Calculated properties

wurtzite AlN (P6$_3$mc), nearest-neighbor Zr$_\text{Al}$–O$_\text{N}$ pair, q = 0, point group Cs / r2SCAN (remark: the ground state's spin is unsure) / average distance between the defect O atom and 2 neighboring Al atoms: 1.816 angstrom / total spin moment m$_{spin}$: 2 Bohr magnetons